1. tetragonal (P42/nmc) ZrO2 with Y on 3.12% of the cation sites and H on 1.56% of the anion sites, stress-free, one quasi-random Zr31YO63H cell: r2SCAN+rVV10 average Bader charge of Y 2.23 e, average Bader charge of Zr 2.69 e, average Bader charge of O -1.35 e, average Bader charge of H -0.65 e